First-principles data

[r2SCAN] Gd/Nb-codoped ZrO₂ in the antipolar Pbca phase, 3.12 cation% Gd and 3.12 cation% Nb, zero stress, one Zr₃₀GdNbO₆₄ special quasirandom structure (SQS) (remark: not checked against measurements): energy above the polar orthorhombic phase (Pca2_1) = -9.9 meV per formula unit
[RPBE ΔSCF on r²SCAN+rVV10 geometries] bare Cu(111) slab, C atom (bonded to 3 H and N) of intact adsorbed MeNH2, areal coverage of 1.14 per square nanometer (remark: not checked against measurements): core-level C 1s binding-energy shift (relative to C bonded to 3 H and N in gaseous MeNH2, after adding the adsorbate-free surface's work function) = -0.97 eV
[transition-state theory on r²SCAN+rVV10 (no better than guessing on published processes)] Ru(0001) (bare) versus the hydroxylated monoclinic ZrO₂(1̄11) surface (4.5 bridging OH groups per nm²), initial uptake of tricarbonyl(trimethylenemethane)ruthenium after the inhibitor acetic acid (100 Pa; a full layer wherever it stays), 10 Pa precursor partial pressure (remark: this method missed its lab check on sticking probabilities; first steps on ideal surfaces, not a film's selectivity; this approach missed its lab check on selectivity; uptake on Ru(0001) is rough; uptake on ZrO2 may be too low): decadic logarithm of the uptake rate ratio r(Ru(0001))/r(ZrO₂) at 150 °C = -7.1, decadic logarithm of the uptake rate ratio r(Ru(0001))/r(ZrO₂) at 250 °C = -5.8, decadic logarithm of the uptake rate ratio r(Ru(0001))/r(ZrO₂) at 350 °C = -4.9
[HSE06 on r²SCAN+rVV10 geometries] unsupported (010) nanosheet comprising 6 cationic layers of m-ZrO₂ (P21/c), 2 Cl in place of one O, substitution density 1 per 27 Å² on each surface (remark: not checked against measurements; the k-mesh can miss a band edge): ionisation energy (mean of both faces) = 8.54 eV, electron affinity χ (two-surface average) = 4.12 eV, calculated band gap Eg (counting any surface states) = 4.42 eV
[PBE0-D3(BJ) on r²SCAN+rVV10 geometries] HfSiO₄ with an amorphous structure, reaction Hf-O + NH3 → Hf-NH2 + H-O of one molecule with one Hf-O bond, representative scissile bond of 2.16 Å, attacked Hf center 7-fold coordinated by O, departing O 3-fold by Hf, angled 90° and 147° from that bond (remark: the same calculation in r2SCAN+rVV10 missed its lab check on reaction energies; a learned potential made the glass; other bonds change too; the search is unsure in glasses with a metal; the attacked bond doesn't fully break): energy of the product minus that of the free molecule plus the empty glass = 0.43 eV
[r2SCAN] amorphous indium gallium zinc oxide with an atomic ratio of In:Ga:Zn = 2:2:1, O atom (bonded to 2 In and 2 Ga; 3.46 Å from the defect) at interstitial H (charge -1; as a hydroxyl; nearest metals Zn at 2.2 Å, In at 2.5 Å, In at 2.6 Å, Ga at 2.7 Å and Zn at 2.7 Å) (remark: such values missed their lab check; a learned potential made the glass; metals trap two of the electrons, and in HSE06 such forms are almost never as stable as charge +1; includes a lasting rearrangement of the glass): electric quadrupole coupling constant C_Q of the O-17 nucleus = 3.07 MHz, η (EFG) = 0.37
[transition-state theory on ωB97M-V//r²SCAN+rVV10 with a CCSD(T) cluster correction] amorphous SiO2 with 4.1 OH per nm², etch step (*O)SiF3 + HF(g) → *OH + SiF4(g) (HF breaking the last Si-O back bond; once the site has reacted with 2 HF), at a site where one Si atom starts bonded to F at 1.56, F at 1.57, F at 1.57, O at 1.60 Å, 1.45 nm² cell (remark: r2SCAN+rVV10 missed its lab check on barriers; a lower path may exist; one patch of a glass that a learned potential made; one site of one small amorphous model; the surface is metastable, as it has a lower form): log10 of the gas-surface reaction rate per open site in s⁻¹ at 1 Torr and 25 °C, gas phase as the initial state = -13.5, log10 of the gas-surface reaction rate per open site in s⁻¹ at 1 Torr and 250 °C, gas phase as the initial state = -6.7, log10 of the gas-surface reaction rate per open site in s⁻¹ at 1 Torr and 600 °C, gas phase as the initial state = -3.1, log10 of the unimolecular rate constant in s⁻¹ at 25 °C, adsorbed state to transition state = -10.0, log10 of the unimolecular rate constant in s⁻¹ at 250 °C, adsorbed state to transition state = -0.4, log10 of the unimolecular rate constant in s⁻¹ at 600 °C, adsorbed state to transition state = 4.7
[PBE0-D3(BJ)//ωB97X-D3(BJ)] gas-phase dissociative ionization e⁻ + CH2CHO → CH2=C=O⁺ + H + 2 e⁻, parent molecule: vinoxy radical (remark: not checked against measurements): thermochemical threshold Eth(0 K) = 11.08 eV
[r²SCAN + a Boltzmann size-effect model] gamma titanium aluminide, (111) surface orientation, in-plane transport direction orthogonal to [11̄0], no grain boundaries, purely diffuse surface scattering (remark: not checked against measurements; its bulk resistivity comes from a calculation that missed its lab check): thin-film resistivity at 295 K and 5 nm thickness = 35.2 micro-ohm cm, thin-film resistivity at 295 K and 10 nm thickness = 28.6 micro-ohm cm, thin-film resistivity at 295 K and 20 nm thickness = 25.1 micro-ohm cm
[HSE06 on r²SCAN geometries] amorphous indium-gallium oxide (1:1 In:Ga), O atom (bonded to 4 In; 3.04 Å from the defect) at an O vacancy (charge +2; the missing O was bonded to 3 In; nearest metals In at 1.9 Å, In at 2.3 Å, In at 2.4 Å, In at 3.1 Å and Ga at 3.2 Å) (remark: such values missed their lab check; a learned potential made the glass): electric quadrupole coupling constant C_Q of the O-17 nucleus = 1.58 MHz
[optB88-vdW//rev-vdW-DF2] *CH₃CH₂C → *CH₃CHC + *H on theta-CuAl₂(001) (Al-terminated) (remark: not checked against measurements): reaction energy E_rxn, non-interacting separate adsorbates = 0.60 eV
[r2SCAN] amorphous indium gallium zinc oxide with an atomic ratio of In:Ga:Zn = 1:2:1, O atom (bonded to 2 In and 2 Ga; 2.45 Å from the defect) at an O vacancy holding one H (charge +1; as H on metal; the missing O was bonded to 1 In and 2 Ga; nearest metals Ga at 1.8 Å, In at 1.9 Å, Ga at 2.2 Å, Ga at 3.6 Å and Ga at 3.7 Å) (remark: such values missed their lab check; a learned potential made the glass; includes a lasting rearrangement of the glass; the sign means little, as η is near 1): electric quadrupole coupling constant C_Q of the O-17 nucleus = -4.16 MHz, η (EFG) = 0.92